Computed values

PET-MAD-S 1.6 (machine-learned potential) run on ordered Sc0.6In0.2Al0.2N (R3m, rhombohedral) finished: elastic modulus C44 = 124.2 GPa, ν (Hill average) = 0.231, polycrystalline longitudinal sound velocity = 8.628 km s⁻¹, speed of sound (shear waves, polycrystal) = 5.101 km s⁻¹, Debye temperature Θ_D from the average sound velocity = 758.0 K
PET-OMat-S (machine-learned potential) run on BiGeNa (P6_3mc, hexagonal) finished: elastic modulus C44 = 6.63 GPa, ν (Hill average) = 0.297, polycrystalline longitudinal sound velocity = 2.611 km s⁻¹, speed of sound (shear waves, polycrystal) = 1.403 km s⁻¹, Debye temperature Θ_D from the average sound velocity = 148.6 K
PET-OMAD-S (machine-learned potential) run on C2PbTa4Zn (P-6m2, hexagonal) finished: elastic modulus C44 = 67.96 GPa, ν (Hill average) = 0.314, polycrystalline longitudinal sound velocity = 4.295 km s⁻¹, speed of sound (shear waves, polycrystal) = 2.236 km s⁻¹, Debye temperature Θ_D from the average sound velocity = 302.4 K
PET-OMat-S (machine-learned potential) run on FeMgPd6 (I4mm, tetragonal) finished: elastic modulus C44 = 77.46 GPa, ν (Hill average) = 0.335, polycrystalline longitudinal sound velocity = 4.557 km s⁻¹, speed of sound (shear waves, polycrystal) = 2.268 km s⁻¹, Debye temperature Θ_D from the average sound velocity = 306.2 K
SevenNet-0 (machine-learned potential) run on Gd2InPd6 (P-3m1, trigonal) finished: elastic modulus C44 = 7.88 GPa, ν (Hill average) = 0.431, polycrystalline longitudinal sound velocity = 3.380 km s⁻¹, speed of sound (shear waves, polycrystal) = 1.179 km s⁻¹, Debye temperature Θ_D from the average sound velocity = 147.8 K
SevenNet-l3i5 (machine-learned potential) run on NbSiZr (P-62m, hexagonal) finished: elastic modulus C44 = 49.25 GPa, ν (Hill average) = 0.367, polycrystalline longitudinal sound velocity = 5.635 km s⁻¹, speed of sound (shear waves, polycrystal) = 2.583 km s⁻¹, Debye temperature Θ_D from the average sound velocity = 329.6 K
PBEsol run on AlBiInP (P3m1, trigonal) finished: elastic modulus C44 = 18.79 GPa, ν (Hill average) = 0.301, polycrystalline longitudinal sound velocity = 3.889 km s⁻¹, speed of sound (shear waves, polycrystal) = 2.075 km s⁻¹, Debye temperature Θ_D from the average sound velocity = 226.1 K
MACE-MPA-0 (machine-learned potential) run on Al2La4O (I4/mmm, tetragonal), on the lattice of La4In2O finished: elastic modulus C44 = 16.96 GPa, ν (Hill average) = 0.276, polycrystalline longitudinal sound velocity = 3.793 km s⁻¹, speed of sound (shear waves, polycrystal) = 2.111 km s⁻¹, Debye temperature Θ_D from the average sound velocity = 226.5 K
PET-MAD-S 1.6 (machine-learned potential) run on Ba2H2S (I4/mmm, tetragonal) finished: elastic modulus C44 = 14.26 GPa, ν (Hill average) = 0.280, polycrystalline longitudinal sound velocity = 3.889 km s⁻¹, speed of sound (shear waves, polycrystal) = 2.151 km s⁻¹, Debye temperature Θ_D from the average sound velocity = 251.7 K
PET-MAD-S 1.6 (machine-learned potential) run on Pt3V5 (P-4m2, tetragonal) finished: elastic modulus C44 = 42.11 GPa, ν (Hill average) = 0.359, polycrystalline longitudinal sound velocity = 5.027 km s⁻¹, speed of sound (shear waves, polycrystal) = 2.354 km s⁻¹, Debye temperature Θ_D from the average sound velocity = 327.6 K
HSE06 run on TaMo15 (Pm-3m) (remark: doubtful) finished: elastic modulus C44 = 117.6 GPa
MACE-MPA-0 (machine-learned potential) run on CuAg2In2 (P-3m1) finished: elastic modulus C44 = 16.68 GPa, ν (Hill average) = 0.408, polycrystalline longitudinal sound velocity = 3.096 km s⁻¹, speed of sound (shear waves, polycrystal) = 1.222 km s⁻¹, Debye temperature Θ_D from the average sound velocity = 150.4 K
MACE-MPA-0 (machine-learned potential) run on Co6Mo7 (R-3m, rhombohedral) finished: elastic modulus C44 = 83.05 GPa, ν (Hill average) = 0.316, polycrystalline longitudinal sound velocity = 5.936 km s⁻¹, speed of sound (shear waves, polycrystal) = 3.080 km s⁻¹, Debye temperature Θ_D from the average sound velocity = 436.0 K
MACE-MPA-0 (machine-learned potential) run on AuPt3Zn4 (P4/mmm, tetragonal) finished: elastic modulus C44 = 56.36 GPa, ν (Hill average) = 0.352, polycrystalline longitudinal sound velocity = 3.900 km s⁻¹, speed of sound (shear waves, polycrystal) = 1.864 km s⁻¹, Debye temperature Θ_D from the average sound velocity = 253.4 K
SevenNet-0 (machine-learned potential) run on Ag6O6Se (R-3, rhombohedral) (remark: doubtful: it relaxed to a cell whose proportions differ from the given one's by over 8%) finished: elastic modulus C44 = 20.98 GPa, ν (Hill average) = 0.427, polycrystalline longitudinal sound velocity = 3.141 km s⁻¹, speed of sound (shear waves, polycrystal) = 1.120 km s⁻¹, Debye temperature Θ_D from the average sound velocity = 154.8 K
r2SCAN run on As2Ga3P (I-4m2, tetragonal), on the lattice of In3PAs2 finished: elastic modulus C44 = 34.73 GPa, ν (Hill average) = -0.023, polycrystalline longitudinal sound velocity = 4.040 km s⁻¹, speed of sound (shear waves, polycrystal) = 2.889 km s⁻¹, Debye temperature Θ_D from the average sound velocity = 308.2 K
PET-OMat-S (machine-learned potential) run on Sc3Ir2Zn (P4/mmm), on the lattice of Sc3Co2Zn finished: elastic modulus C44 = 97.06 GPa, ν (Hill average) = 0.294, polycrystalline longitudinal sound velocity = 5.123 km s⁻¹, speed of sound (shear waves, polycrystal) = 2.767 km s⁻¹, Debye temperature Θ_D from the average sound velocity = 361.7 K
PET-MAD-S 1.6 (machine-learned potential) run on CdFr4P2 (R-3m, rhombohedral) finished: elastic modulus C44 = 2.01 GPa, ν (Hill average) = 0.386, polycrystalline longitudinal sound velocity = 1.994 km s⁻¹, speed of sound (shear waves, polycrystal) = 0.861 km s⁻¹, Debye temperature Θ_D from the average sound velocity = 80.92 K
PET-OMAD-S (machine-learned potential) run on Zr4MoN4 (I4/m) finished: elastic modulus C44 = 103.4 GPa, ν (Hill average) = 0.272, polycrystalline longitudinal sound velocity = 6.980 km s⁻¹, speed of sound (shear waves, polycrystal) = 3.904 km s⁻¹, Debye temperature Θ_D from the average sound velocity = 558.4 K
PET-MAD-S 1.6 (machine-learned potential) run on BaCdPt (P4/nmm, tetragonal) finished: elastic modulus C44 = 22.19 GPa, ν (Hill average) = 0.326, polycrystalline longitudinal sound velocity = 2.704 km s⁻¹, speed of sound (shear waves, polycrystal) = 1.374 km s⁻¹, Debye temperature Θ_D from the average sound velocity = 152.2 K
GFN1-xTB (tight binding) run on Be4HgTe5 (I-4m2, tetragonal) finished: elastic modulus C44 = 55.88 GPa, ν (Hill average) = 0.254, polycrystalline longitudinal sound velocity = 4.754 km s⁻¹, speed of sound (shear waves, polycrystal) = 2.729 km s⁻¹, Debye temperature Θ_D from the average sound velocity = 315.9 K
PET-OMat-S (machine-learned potential) run on Fe2MnNi5Pt2 (P4mm, tetragonal) finished: elastic modulus C44 = 101.6 GPa, ν (Hill average) = 0.327, polycrystalline longitudinal sound velocity = 4.929 km s⁻¹, speed of sound (shear waves, polycrystal) = 2.498 km s⁻¹, Debye temperature Θ_D from the average sound velocity = 360.8 K
SevenNet-l3i5 (machine-learned potential) run on Cd6Cu (R-3, rhombohedral) finished: elastic modulus C44 = 3.25 GPa, ν (Hill average) = 0.436, polycrystalline longitudinal sound velocity = 2.572 km s⁻¹, speed of sound (shear waves, polycrystal) = 0.868 km s⁻¹, Debye temperature Θ_D from the average sound velocity = 107.1 K
MACE-MPA-0 (machine-learned potential) run on AlMn5Si2 (I4/mmm, tetragonal) finished: elastic modulus C44 = 114.3 GPa, ν (Hill average) = 0.278, polycrystalline longitudinal sound velocity = 6.067 km s⁻¹, speed of sound (shear waves, polycrystal) = 3.365 km s⁻¹, Debye temperature Θ_D from the average sound velocity = 497.2 K
PET-OMat-S (machine-learned potential) run on SiTaV (P-62m, hexagonal) finished: elastic modulus C44 = 133.4 GPa, ν (Hill average) = 0.282, polycrystalline longitudinal sound velocity = 5.789 km s⁻¹, speed of sound (shear waves, polycrystal) = 3.188 km s⁻¹, Debye temperature Θ_D from the average sound velocity = 431.3 K
MACE-MPA-0 (machine-learned potential) run on Co4Mn2Pd (R3m, rhombohedral) finished: elastic modulus C44 = 65.14 GPa, ν (Hill average) = 0.270, polycrystalline longitudinal sound velocity = 5.126 km s⁻¹, speed of sound (shear waves, polycrystal) = 2.880 km s⁻¹, Debye temperature Θ_D from the average sound velocity = 419.2 K
PET-OMat-S (machine-learned potential) run on Ta4SnC2As (P-6m2) finished: elastic modulus C44 = 107.7 GPa, ν (Hill average) = 0.270, polycrystalline longitudinal sound velocity = 4.925 km s⁻¹, speed of sound (shear waves, polycrystal) = 2.767 km s⁻¹, Debye temperature Θ_D from the average sound velocity = 370.4 K
PET-OMat-S (machine-learned potential) run on PtCu6Ga (P-6m2) finished: elastic modulus C44 = 35.82 GPa, ν (Hill average) = 0.370, polycrystalline longitudinal sound velocity = 4.357 km s⁻¹, speed of sound (shear waves, polycrystal) = 1.977 km s⁻¹, Debye temperature Θ_D from the average sound velocity = 283.8 K
PET-OMat-S (machine-learned potential) run on Al2Au2Li2Sr (R-3m, rhombohedral), on the lattice of SrMg2Au2Al2 finished: elastic modulus C44 = 10.02 GPa, ν (Hill average) = 0.275, polycrystalline longitudinal sound velocity = 2.612 km s⁻¹, speed of sound (shear waves, polycrystal) = 1.455 km s⁻¹, Debye temperature Θ_D from the average sound velocity = 170.3 K
MACE-MPA-0 (machine-learned potential) run on Fe6SnGe (P4/mmm) finished: elastic modulus C44 = 104.3 GPa, ν (Hill average) = 0.333, polycrystalline longitudinal sound velocity = 5.218 km s⁻¹, speed of sound (shear waves, polycrystal) = 2.613 km s⁻¹, Debye temperature Θ_D from the average sound velocity = 371.0 K
SevenNet-l3i5 (machine-learned potential) run on RbKBa2Sb2 (P-6m2) finished: elastic modulus C44 = 7.80 GPa, ν (Hill average) = 0.314, polycrystalline longitudinal sound velocity = 2.653 km s⁻¹, speed of sound (shear waves, polycrystal) = 1.380 km s⁻¹, Debye temperature Θ_D from the average sound velocity = 133.7 K
PET-OMat-S (machine-learned potential) run on AuIn2Pd2 (I4mm, tetragonal) finished: elastic modulus C44 = 31.28 GPa, ν (Hill average) = 0.407